Computed values

HSE06 gives Cs2SiH6 [Fm-3m] a calculated E_gap of 3.42 eV.
PBEsol gives tetragonal Sr3In2O6 [I4/mmm] a calculated lowest direct band-gap energy E_dir of 1.681 eV.